Computed values

At the PBE0-D3(BJ) level, gaseous [CaH2]2 shows a minimum Ca-H distance from the central atom to a ligand of 2.038 Å, a longest center-to-ligand Ca-H distance of 2.284 Å, an IAO charge on the central Ca of 1.60 e, a central-atom Ca charge from Bader charge analysis of 1.46 e and a distance between the two central atoms of 2.996 Å.
At the HISS level, a •As≡Ga3 center near the interface of HfO2 on GaAs(110) (1.2 Å into the GaAs from interface 2, the lower (110) face of GaAs against HfO2, total charge +1, reaction: As-H + H in a bond of the channel → bare As + H2) (remark: one path at one site in one model; the bonds that change differ from those named; the end was held apart, and is no minimum; the H2 is bound to the site; a doubtful saddle; no saddle lies above both ends; the products have a lower arrangement; a lower spin state wasn't relaxed; not checked against measurements) shows a backward barrier of 0.00 eV.
At the DLPNO-CCSD(T)/CBS//B3LYP-D4 plus ωB97M-V/SMD solvation level, water-induced Si–H scission in the Si model cluster SiH(SiH3)2-H under aqueous conditions (alternative direct route with no adduct rather than the lowest route found, in neat water with 4 additional explicit waters) (remark: this method missed its lab check) shows an activation free energy at 25 °C (largest rise from the reactants or any earlier minimum) of 145.2 kJ mol⁻¹.
According to harmonic transition-state theory on rev-vdW-DF2, the elementary step Ni(cyclo[CCHCHCHCH])* → Ni* + cyclo[CCHCHCHCH]* over NiSi2(111) with Si termination (remark: this method missed its lab check on barriers; no saddle was found on the path) has a log10 of the forward rate coefficient in s⁻¹ at 200 °C of 6.8, a log10 of the forward rate coefficient in s⁻¹ at 300 °C of 8.0, a log10 of the forward rate coefficient in s⁻¹ at 400 °C of 8.9 and a log10 of the reverse rate constant in s⁻¹ at 300 °C, per site at unit coverages of 10.2.
At the HSE level, interstitial Ti in 4H-silicon carbide (4H polytype, charge +2, spin 1, about C3v symmetry, nucleus: Si with 4 C at 1.78 to 2.05 Å and 1 Ti at 2.22 Å, 2.22 Å from the atom with the most spin, mean of 3 alike) shows a Voronoi atomic spin population ρ of 0.052 electrons, a net p-electron spin within the atom's projector augmented-wave sphere of 0.006 electrons and a d contribution to the site's PAW-sphere spin magnetisation of 0.022 electrons.
At the HSE06 on r²SCAN+rVV10 geometries level, a free-standing (001) film of 6 cation layers cut from monoclinic (P21/c) HfO2 (with 2 × (O replaced by 2 F) on each face per 26 Å² cell) (remark: not checked against measurements) shows a surface energy per unit area (mean of both faces, relative to the crystal and free HF and H2O at 0 K) of -0.96 J/m², an excess energy over the bulk monoclinic (P21/c) polymorph and free HF and H2O molecules at 0 K of -264.2 meV per cation, a substitution energy per O replaced with 2 F, relative to the clean slab, with HF as reactant and H2O as by-product (negative if exothermic) of -2.119 eV, an absolute electrostatic potential energy difference between the vacuum regions on either side of the slab of 0.00 eV and a change in ionization potential relative to the bare film (from the bulk VBM, averaged over both surfaces) of 1.84 eV.
At the r²SCAN+rVV10 level, an m-Hf0.5Zr0.5O2 (-111) slab in vacuum (P21/c, 6 cation layers) (Hf and Zr in alternate planes, bare, doped with 1 Sr for Hf and 1 O vacancy per 44 Å² cell, dopants in the second cation layer) (remark: not checked against measurements; includes a move of the O vacancy to the surface) shows an average effective coordination number of Sr of 6.9, a mean distance from Sr to its bonded neighbours of 2.428 Å, an average q_Bader(Sr) of 1.59 e, a smallest separation between strontium and a vacant oxygen site of 4.93 Å and an average bond vector change in regions remote from the dopants of 0.01 Å.
According to rev-vdW-DF2, the formation of ring-opened BBB* from cyclo[BBB]* on molybdenum (110) (remark: not checked against measurements) has a Δ_rE for separately adsorbed species of -0.93 eV.
According to PBE0-D3(BJ)//ωB97X-D3(BJ), the gas-phase dissociative ionization e⁻ + TeH(SMe) → Te(SMe)⁺ + H + 2 e⁻ (remark: not checked against measurements; a ground state's spin is unsure) has a 0 K thermochemical threshold energy of 10.60 eV.
According to PBEsol + defect scattering theory, substitutional Rh on the Si site in molybdenum disilicide [I4/mmm] (remark: not checked against measurements; only the initial slope, as a whole at.% may add far less; may not be converged with the cell's size) has a Δρ_0,avg/c in the dilute limit of 255 μΩ cm per at.%.
At the GGA-PBEsol level, rutile TiO2 with 1 Y for Ti and 1 Ta for Ti in 8 formula units (lowest arrangement found, stress-free, space group Cm, the ideal rutile cell's axes a ≤ b, single domain at 0 K and fixed strain) (remark: the same calculation in r2SCAN+rVV10 missed its lab check; the cell is polar, so this may be a frozen ferroelectric's response; undoped rutile TiO2 comes out much too soft) shows a large-signal permittivity along b over ±1 MV/cm of 129, an induced polarization ΔP_b at 1 MV/cm (E ∥ b, polarity with the weaker response) of 9.69 μC/cm², an energy storage density at 1 MV/cm along b, in the stiffer direction of 4.12 J/cm³, a field-induced polarization at 1 MV/cm along b in the softer sense of 13.00 μC/cm² and a stored energy density U under an electric field of 1 MV/cm in the more polarizable sense along b of 5.98 J/cm³.
According to GGA-PBEsol, rock-salt MgO with 4 Be for Mg in 16 formula units (one quasi-random cell, (111) film at -2% biaxial strain, space group P1, pseudocubic axes a ≤ b ≤ c, single domain at 0 K and fixed strain) (remark: the same calculation in r2SCAN+rVV10 missed its lab check; for one orientation of the dopants; r2SCAN+rVV10 misses the rise in permittivity seen in real (Be,Mg)O films) has a mean static relative permittivity of 10.2, a static dielectric constant ε_s normal to the film plane of 10.7, a static ε_r (E ∥ a) of 10.3, a static ε_r along b of 9.54 and a static dielectric tensor component ε_cc of 10.7.
At the PBEsol on r²SCAN geometries level, a single interstitial Re atom in a-Ru50Ta50 (initially placed in the largest voids and relaxed, averaged over sites) (remark: not checked against measurements; a learned potential made the glass) shows an insertion energy relative to bulk Re of 0.38 eV and a solution energy at the transition state of the lowest-barrier hop (bulk Re reference) of 1.86 eV.
At the r²SCAN-D4//ωB97X-D3(BJ) level, the gas-phase dissociative ionization e⁻ + Hf(OiPr)2 → Hf(OiPr)⁺ + OiPr + 2 e⁻ (remark: not checked against measurements) shows a 0 K thermochemical threshold energy of 10.86 eV.
At the PBE0-D3(BJ) level, the gas-phase reaction ZnHI → Zn + HI shows an absolute value of the TS imaginary frequency of 828 cm-1, a R_TS(Zn-H) for bond breaking of 1.598 Å, a R_TS(Zn-I) for bond breaking of 2.775 Å and a transition-state I-H bond length (bond being formed) of 2.299 Å.
At the rev-vdW-DF2//PBE0-D3(BJ) level, the gas-phase reaction Al(CH3CH(CH3)O)(C2H5)2 → AlH(CH3CH(CH3)O)(C2H5) + C2H4 (remark: the same calculation in ωB97M-V missed its lab check on main-group barriers) shows a ΔH‡(298 K), single step of 127.8 kJ mol⁻¹.
According to binary-encounter-Bethe (BEB) theory on Hartree-Fock orbitals with an ωB97M-V threshold, gaseous AlMe3(NCMe) (name: (acetonitrile)trimethylaluminium) (remark: not checked against measurements) has a total ionisation cross section σ_ion for 10 eV electrons of 0.559 Å², a total ionisation cross section σ_ion for 12 eV electrons of 1.38 Å², a total ionisation cross section σ_ion for 15 eV electrons of 3.39 Å², a total ionisation cross section σ_ion for 20 eV electrons of 7.65 Å², a total ionisation cross section σ_ion for 30 eV electrons of 13.7 Å² and a total ionisation cross section σ_ion for 50 eV electrons of 18.3 Å².
At the r²SCAN+rVV10 level, EtSH adsorbed on W(110), with half a layer of O in threefold hollows (2×1) (coverage 0.88 per nm², intact) (remark: at best metastable, as a reacted form is lower in r2SCAN+rVV10) shows a substrate deformation energy E_def,sub of 0.21 eV, a deformation energy of the adsorbate of 0.04 eV, an interaction energy between the deformed adsorbate and the deformed surface of -1.51 eV and a non-local dispersion part of the adsorption energy of -0.42 eV.
According to ωB97M-V/SMD//B3LYP-D4, the aqueous cleavage of the Mo-O bond of MoO2(OH)-OMoO2OH (a cluster model of MoO3) by HO2⁻ (keeping its O-O bond) (3 further explicit waters, etchant at 1 mol/L, a path on which the metal first binds the new group) (remark: this method missed its lab check; the vibrations don't confirm a saddle; includes the metal's uptake of water; the metal may hold too few waters; forms with a further bridge, which can be much lower, were left out) has a ΔG of TS1 for Mo-O bond formation at 25 °C with respect to the separate reactants of -70.1 kJ mol⁻¹ and a relative Gibbs energy of TS3 (Mo-O scission, 25 °C, separated reactants = 0) of -48.8 kJ mol⁻¹.
At the r²SCAN+rVV10 level, a lone S atom on a substrate-free monolayer of hexagonal BN with one vacant N site (the relaxed defect's two sides differ, and one is called the upper) (remark: r2SCAN+rVV10 missed the one such barrier measured) shows a transition-state energy E_TS for penetration (isolated-atom reference) of -4.16 eV and an energy relative to an adatom on the pristine sheet (at the transition state for passing through) of -3.42 eV.
At the r²SCAN+rVV10 level, a surface Al atom (bonded to 6 Ni and 4 Al, and to I of the adsorbate; 0.1 Å below the adsorbate-free surface's top heavy atom; one of 4 alike) beside reacted SiI4 (split into Si (on Al and Ni) and 4 × I (on Al and Ni)) on pristine NiAl(110) (adsorbed at a surface density of 1.08 × 10¹⁴ per cm²) (remark: other products may be lower) shows an Al-Ni bond length (min) of 2.43 Å, a largest bond length d(Al–Ni) of 2.57 Å, a minimum Al–Al bond length of 2.80 Å, a longest Al-Al bond distance of 2.89 Å and an Al(surface)-I(adsorbate) bond distance of 2.81 Å.
At the GGA-PBEsol level, LaAlO3 crystallized in a perovskite lattice ((111) epilayer with +2% biaxial strain, sp. gr. R-3c) (remark: not checked against measurements) shows a lowest optical phonon frequency ω(Γ) for the 20-atom cell with no LO-TO correction of 68 cm-1 and a max. optical phonon freq. at Γ (20-atom cell, no NAC) of 717 cm-1.
According to LAK on r²SCAN geometries, an O atom (bonded to 1 In and 3 Zn; 3.21 Å from the defect) at an O vacancy (charge 0; the missing O was bonded to 4 Zn; nearest metals Zn at 1.4 Å, Zn at 1.7 Å, Zn at 2.1 Å, Zn at 2.5 Å and Zn at 3.6 Å) in amorphous In-Zn oxide (In:Zn = 1:5) (remark: such values missed their lab check; a learned potential made the glass) has a ¹⁷O C_Q of 2.07 MHz.
At the r²SCAN+rVV10 level, a surface Ru atom (bonded to 9 Ru, and to N and Ta of the adsorbate; 0.2 Å above the adsorbate-free surface's top heavy atom; one of 3 alike) beside the adsorbed product of the step Ta(NMe2)5 → Ta(NMe2)4* + NMe2* on bare Ru(0001) (coverage 0.99 per nm²) (remark: the product may have lower forms) shows a minimum Ru–Ru bond length of 2.64 Å, a longest Ru-Ru bond distance of 2.89 Å, a Ru(surface)-N(adsorbate) bond distance of 2.21 Å and a Ru(surface)-Ta(adsorbate) bond distance of 2.77 Å.
At the RPBE//rev-vdW-DF2 level, the reaction Ir(acac)3* → Ir(CH3C(O)CHC(CH2)O)(acac)2* + H* on Al/Ir-terminated IrAl(110) (acac: acetylacetonate) shows an E_TS − E(gas-phase reactant) of 1.74 eV.
According to RPBE//rev-vdW-DF2, ring-closed CCCCHCHCH adsorbed on the aluminum-terminated (100) face of RuAl (remark: the same calculation in rev-vdW-DF2 missed its lab check) has a formation energy with CH4(g) and H2(g) as reference states of 8.85 eV.
At the r²SCAN level, a Ga atom (neighbours O at 1.80, 1.84 and 1.86 Å; nearest metal Zn at 2.84 Å; 2.02 Å from the defect) with the most spin in its sphere at an O vacancy (charge +1; the missing O was bonded to 2 Ga and 2 Zn; nearest metals Zn at 1.9 Å, Ga at 2.0 Å, Ga at 2.5 Å, Zn at 2.6 Å and Zn at 3.1 Å) in amorphous Ga-Zn oxide (Ga:Zn = 1:1) (remark: a learned potential made the glass; this form is never the stable one in HSE06) shows a s contribution to the local spin moment in the PAW sphere of 0.043 electrons, an α minus β p-electron population in the atom's PAW sphere of 0.069 electrons and a net spin of d character in the atom's projector augmented-wave sphere of 0.016 electrons.
At the ωB97M(2)//PBE0-D3(BJ) level, the gas-phase reaction Hf(OtBu)4 → Hf(OH)(OtBu)3 + Me2C=CH2 (remark: not checked against measurements) shows a one-step activation enthalpy at 298 K of 252.1 kJ mol⁻¹.
At the r²SCAN on HSE06 geometries level, N on O's site next to a vacancy of O in Si2N2O [Cmc21] (charge 0, spin 1/2, about Cs symmetry, nucleus: Si with 1 O at 1.63 Å and 3 N at 1.72 Å, 4.16 Å from the atom with the most spin, mean of 2 alike) shows a Voronoi atomic spin population ρ of 0.004 electrons.
At the RPBE//r²SCAN+rVV10 level, the etch step (*O)2SiF2 + HF(g) → (*O)SiF3 + *OH (HF breaking the Si-O back bond, with a neighbouring group of the surface as the proton's relay; once the site has reacted with 1 HF) on amorphous SiO2 with an OH coverage of 4.1 nm⁻² (four-coordinate silicon site, initial bond distances 1.57 and 1.57 Å to fluorine, 1.61 and 1.61 Å to oxygen, 1.45 nm² cell) (remark: not checked against measurements; one patch of a glass that a learned potential made; one site of one small amorphous model; the surface is metastable, as it has a lower form) shows an adsorption energy E_ads prior to reaction, with negative values for exothermic adsorption of -0.40 eV and a ΔE from the separated reactants to the product of -0.39 eV.
According to HSE, LuAgPb [P-62m] (relaxed using the r2SCAN functional) has a Sharvin conductance per unit area through the (0001) plane of 0.102 ×10¹⁵ S/m², a Sharvin conductance per unit area through the (10-10) plane of 0.0605 ×10¹⁵ S/m², a Sharvin conductance per unit area through the (11-20) plane of 0.0599 ×10¹⁵ S/m² and a Sharvin conductance per unit area through the (10-11) plane of 0.0949 ×10¹⁵ S/m².
According to TASK, YNi2Ge2 [I4/mmm] (remark: not checked against measurements) has a total Fermi surface area, summed over both spins of 27.0 Å⁻², a v_F (Fermi-surface average) of 5.83 ×10⁵ m/s and a density of states at the Fermi level of 0.552 states/(eV atom).